Computed values

Task: estimate the r²SCAN+rVV10 result for P2Pb3S8 in P213.
Answer: ratio of bulk to shear moduli (K/G) 1.94, longitudinal acoustic velocity 2.99 km s⁻¹, transverse sound velocity 1.65 km s⁻¹, mean sound velocity v_m 1.84 km s⁻¹, Debye characteristic temperature 187 K and minimum lattice thermal conductivity 0.41 W/m·K

Q: What does r2SCAN meta-GGA give for Pd3Pt2Zn3 in Immm (remark: metallic, and in good metals electrons carry most of the heat)?
A: The ratio of bulk to shear moduli (K/G) is 3.85, the longitudinal acoustic velocity is 4.30 km s⁻¹, the transverse sound velocity is 1.89 km s⁻¹, the mean sound velocity v_m is 2.13 km s⁻¹, the Debye characteristic temperature is 261 K and the minimum lattice thermal conductivity is 0.76 W/m·K.

Task: estimate the r2SCAN meta-GGA result for LaAg2Au2 in C2/m (remark: metallic, and in good metals electrons carry most of the heat).
Answer: ratio of bulk to shear moduli (K/G) 4.95, longitudinal acoustic velocity 3.05 km s⁻¹, transverse sound velocity 1.22 km s⁻¹, mean sound velocity v_m 1.38 km s⁻¹, Debye characteristic temperature 147 K and minimum lattice thermal conductivity 0.39 W/m·K

Q: What does r2SCAN meta-GGA give for ν-dysprosium borate in P-1?
A: The ratio of bulk to shear moduli (K/G) is 1.86, the longitudinal acoustic velocity is 5.39 km s⁻¹, the transverse sound velocity is 3.02 km s⁻¹, the mean sound velocity v_m is 3.36 km s⁻¹, the Debye characteristic temperature is 449 K and the minimum lattice thermal conductivity is 1.3 W/m·K.

Task: estimate the r²SCAN+rVV10 result for BiNSr4Te in I4mm.
Answer: ratio of bulk to shear moduli (K/G) 1.69, longitudinal acoustic velocity 3.76 km s⁻¹, transverse sound velocity 2.16 km s⁻¹, mean sound velocity v_m 2.40 km s⁻¹, Debye characteristic temperature 226 K and minimum lattice thermal conductivity 0.45 W/m·K

Task: estimate the r²SCAN+U+rVV10 result for Br8Ge3Mn in R-3m.
Answer: ratio of bulk to shear moduli (K/G) 1.95, longitudinal acoustic velocity 2.76 km s⁻¹, transverse sound velocity 1.52 km s⁻¹, mean sound velocity v_m 1.70 km s⁻¹, Debye characteristic temperature 165 K and minimum lattice thermal conductivity 0.34 W/m·K

Q: What does r2SCAN meta-GGA give for Sc4MgZn3 in P4/mmm (remark: metallic, and in good metals electrons carry most of the heat)?
A: The ratio of bulk to shear moduli (K/G) is 1.65, the longitudinal acoustic velocity is 5.46 km s⁻¹, the transverse sound velocity is 3.16 km s⁻¹, the mean sound velocity v_m is 3.51 km s⁻¹, the Debye characteristic temperature is 386 K and the minimum lattice thermal conductivity is 0.90 W/m·K.

Q: What does r2SCAN meta-GGA give for BaSc2O(BO3)2 in R32?
A: The ratio of bulk to shear moduli (K/G) is 4.53, the longitudinal acoustic velocity is 5.78 km s⁻¹, the transverse sound velocity is 2.39 km s⁻¹, the mean sound velocity v_m is 2.70 km s⁻¹, the Debye characteristic temperature is 308 K and the minimum lattice thermal conductivity is 0.86 W/m·K.

Q: What does r2SCAN meta-GGA give for BiO6RuSr2 in P21/c?
A: The ratio of bulk to shear moduli (K/G) is 2.43, the longitudinal acoustic velocity is 5.61 km s⁻¹, the transverse sound velocity is 2.89 km s⁻¹, the mean sound velocity v_m is 3.24 km s⁻¹, the Debye characteristic temperature is 398 K and the minimum lattice thermal conductivity is 1.1 W/m·K.

Q: What does r²SCAN+rVV10 give for Ag2CdGeSeTe3 in Cm?
A: The ratio of bulk to shear moduli (K/G) is 3.35, the longitudinal acoustic velocity is 3.24 km s⁻¹, the transverse sound velocity is 1.50 km s⁻¹, the mean sound velocity v_m is 1.68 km s⁻¹, the Debye characteristic temperature is 161 K and the minimum lattice thermal conductivity is 0.36 W/m·K.

Q: What does r2SCAN meta-GGA give for MnNi5Zn6 in Immm (remark: metallic, and in good metals electrons carry most of the heat)?
A: The ratio of bulk to shear moduli (K/G) is 2.54, the longitudinal acoustic velocity is 5.22 km s⁻¹, the transverse sound velocity is 2.65 km s⁻¹, the mean sound velocity v_m is 2.97 km s⁻¹, the Debye characteristic temperature is 387 K and the minimum lattice thermal conductivity is 1.1 W/m·K.

Task: estimate the r2SCAN meta-GGA result for Ca3Ni2Zn2P4 in P-3m1 (remark: metallic, and in good metals electrons carry most of the heat).
Answer: ratio of bulk to shear moduli (K/G) 1.71, longitudinal acoustic velocity 6.06 km s⁻¹, transverse sound velocity 3.47 km s⁻¹, mean sound velocity v_m 3.86 km s⁻¹, Debye characteristic temperature 437 K and minimum lattice thermal conductivity 1.0 W/m·K

Task: estimate the r2SCAN meta-GGA result for PdCu12Au3 in P4/mmm (remark: metallic, and in good metals electrons carry most of the heat).
Answer: ratio of bulk to shear moduli (K/G) 2.85, longitudinal acoustic velocity 4.52 km s⁻¹, transverse sound velocity 2.21 km s⁻¹, mean sound velocity v_m 2.48 km s⁻¹, Debye characteristic temperature 315 K and minimum lattice thermal conductivity 0.91 W/m·K

Q: What does r²SCAN+rVV10 give for CaIn4S8Sn in R3m (remark: metallic, and in good metals electrons carry most of the heat)?
A: The ratio of bulk to shear moduli (K/G) is 6.48, the longitudinal acoustic velocity is 4.27 km s⁻¹, the transverse sound velocity is 1.53 km s⁻¹, the mean sound velocity v_m is 1.73 km s⁻¹, the Debye characteristic temperature is 177 K and the minimum lattice thermal conductivity is 0.48 W/m·K.

Task: estimate the r²SCAN+U result for BaMg4Mn6O15 in Im-3m (remark: metallic, and in good metals electrons carry most of the heat).
Answer: ratio of bulk to shear moduli (K/G) 1.77, longitudinal acoustic velocity 7.16 km s⁻¹, transverse sound velocity 4.06 km s⁻¹, mean sound velocity v_m 4.52 km s⁻¹, Debye characteristic temperature 607 K and minimum lattice thermal conductivity 1.7 W/m·K

Task: estimate the r2SCAN meta-GGA result for Hf2ZrSb in Cmcm (remark: metallic, and in good metals electrons carry most of the heat).
Answer: ratio of bulk to shear moduli (K/G) 3.25, longitudinal acoustic velocity 3.89 km s⁻¹, transverse sound velocity 1.81 km s⁻¹, mean sound velocity v_m 2.04 km s⁻¹, Debye characteristic temperature 215 K and minimum lattice thermal conductivity 0.52 W/m·K

Task: estimate the r2SCAN meta-GGA result for Cu3Ga3SiSe8 in P-4.
Answer: ratio of bulk to shear moduli (K/G) 1.91, longitudinal acoustic velocity 4.34 km s⁻¹, transverse sound velocity 2.41 km s⁻¹, mean sound velocity v_m 2.68 km s⁻¹, Debye characteristic temperature 283 K and minimum lattice thermal conductivity 0.64 W/m·K

Q: What does r²SCAN+U give for AsNiO4 in I41md?
A: The ratio of bulk to shear moduli (K/G) is 2.02, the longitudinal acoustic velocity is 7.34 km s⁻¹, the transverse sound velocity is 4.01 km s⁻¹, the mean sound velocity v_m is 4.47 km s⁻¹, the Debye characteristic temperature is 632 K and the minimum lattice thermal conductivity is 1.9 W/m·K.

Task: estimate the r2SCAN meta-GGA result for orthorhombic distrontium silicide in Pnma.
Answer: ratio of bulk to shear moduli (K/G) 1.64, longitudinal acoustic velocity 4.06 km s⁻¹, transverse sound velocity 2.35 km s⁻¹, mean sound velocity v_m 2.61 km s⁻¹, Debye characteristic temperature 242 K and minimum lattice thermal conductivity 0.47 W/m·K

Task: estimate the r²SCAN+rVV10 result for La5SbSe4 in Immm (remark: metallic, and in good metals electrons carry most of the heat).
Answer: ratio of bulk to shear moduli (K/G) 1.96, longitudinal acoustic velocity 4.32 km s⁻¹, transverse sound velocity 2.38 km s⁻¹, mean sound velocity v_m 2.65 km s⁻¹, Debye characteristic temperature 255 K and minimum lattice thermal conductivity 0.53 W/m·K

Q: What does r2SCAN meta-GGA give for Nb2PtTa5 in C2/m (remark: metallic, and in good metals electrons carry most of the heat)?
A: The ratio of bulk to shear moduli (K/G) is 3.01, the longitudinal acoustic velocity is 4.44 km s⁻¹, the transverse sound velocity is 2.13 km s⁻¹, the mean sound velocity v_m is 2.39 km s⁻¹, the Debye characteristic temperature is 274 K and the minimum lattice thermal conductivity is 0.72 W/m·K.

Task: estimate the r2SCAN meta-GGA result for K9Y3Si12O32F2 in P-1.
Answer: ratio of bulk to shear moduli (K/G) 1.72, longitudinal acoustic velocity 6.05 km s⁻¹, transverse sound velocity 3.46 km s⁻¹, mean sound velocity v_m 3.84 km s⁻¹, Debye characteristic temperature 463 K and minimum lattice thermal conductivity 1.2 W/m·K

Q: What does r2SCAN meta-GGA give for Ga2HfMgPd2 in P-3m1 (remark: metallic, and in good metals electrons carry most of the heat)?
A: The ratio of bulk to shear moduli (K/G) is 2.41, the longitudinal acoustic velocity is 4.17 km s⁻¹, the transverse sound velocity is 2.15 km s⁻¹, the mean sound velocity v_m is 2.41 km s⁻¹, the Debye characteristic temperature is 281 K and the minimum lattice thermal conductivity is 0.72 W/m·K.

Task: estimate the r2SCAN meta-GGA result for LaNi3Pd2 in P6/mmm (remark: metallic, and in good metals electrons carry most of the heat).
Answer: ratio of bulk to shear moduli (K/G) 2.59, longitudinal acoustic velocity 4.76 km s⁻¹, transverse sound velocity 2.40 km s⁻¹, mean sound velocity v_m 2.70 km s⁻¹, Debye characteristic temperature 319 K and minimum lattice thermal conductivity 0.84 W/m·K

Q: What does r2SCAN meta-GGA give for CCr2Si2Y2 in C2/m (remark: metallic, and in good metals electrons carry most of the heat)?
A: The ratio of bulk to shear moduli (K/G) is 1.35, the longitudinal acoustic velocity is 6.48 km s⁻¹, the transverse sound velocity is 3.95 km s⁻¹, the mean sound velocity v_m is 4.37 km s⁻¹, the Debye characteristic temperature is 509 K and the minimum lattice thermal conductivity is 1.2 W/m·K.

Q: What does r2SCAN meta-GGA give for La2O7Pd2 in Fd-3m?
A: The ratio of bulk to shear moduli (K/G) is 2.29, the longitudinal acoustic velocity is 6.38 km s⁻¹, the transverse sound velocity is 3.36 km s⁻¹, the mean sound velocity v_m is 3.75 km s⁻¹, the Debye characteristic temperature is 473 K and the minimum lattice thermal conductivity is 1.3 W/m·K.

Q: What does r²SCAN+rVV10 give for Ba3GeS5 in I4/mcm?
A: The ratio of bulk to shear moduli (K/G) is 1.68, the longitudinal acoustic velocity is 4.25 km s⁻¹, the transverse sound velocity is 2.45 km s⁻¹, the mean sound velocity v_m is 2.72 km s⁻¹, the Debye characteristic temperature is 270 K and the minimum lattice thermal conductivity is 0.57 W/m·K.

Q: What does r2SCAN meta-GGA give for AgGa3Zr2 in Cm (remark: metallic, and in good metals electrons carry most of the heat)?
A: The ratio of bulk to shear moduli (K/G) is 2.05, the longitudinal acoustic velocity is 5.08 km s⁻¹, the transverse sound velocity is 2.76 km s⁻¹, the mean sound velocity v_m is 3.08 km s⁻¹, the Debye characteristic temperature is 351 K and the minimum lattice thermal conductivity is 0.86 W/m·K.

Q: What does r2SCAN meta-GGA give for GeLiNbO5 in Pnma?
A: The ratio of bulk to shear moduli (K/G) is 2.07, the longitudinal acoustic velocity is 6.35 km s⁻¹, the transverse sound velocity is 3.44 km s⁻¹, the mean sound velocity v_m is 3.84 km s⁻¹, the Debye characteristic temperature is 496 K and the minimum lattice thermal conductivity is 1.4 W/m·K.

Task: estimate the r2SCAN meta-GGA result for CaNi2PSi in P4/nmm (remark: metallic, and in good metals electrons carry most of the heat).
Answer: ratio of bulk to shear moduli (K/G) 1.88, longitudinal acoustic velocity 6.69 km s⁻¹, transverse sound velocity 3.73 km s⁻¹, mean sound velocity v_m 4.16 km s⁻¹, Debye characteristic temperature 509 K and minimum lattice thermal conductivity 1.3 W/m·K

Task: estimate the r2SCAN meta-GGA result for GeRh4VZn2 in P4/mmm (remark: metallic, and in good metals electrons carry most of the heat).
Answer: ratio of bulk to shear moduli (K/G) 2.79, longitudinal acoustic velocity 5.52 km s⁻¹, transverse sound velocity 2.72 km s⁻¹, mean sound velocity v_m 3.05 km s⁻¹, Debye characteristic temperature 382 K and minimum lattice thermal conductivity 1.1 W/m·K

Task: estimate the r²SCAN+rVV10 result for MnRb2Se2 in Ibam.
Answer: ratio of bulk to shear moduli (K/G) 2.82, longitudinal acoustic velocity 3.01 km s⁻¹, transverse sound velocity 1.47 km s⁻¹, mean sound velocity v_m 1.66 km s⁻¹, Debye characteristic temperature 155 K and minimum lattice thermal conductivity 0.33 W/m·K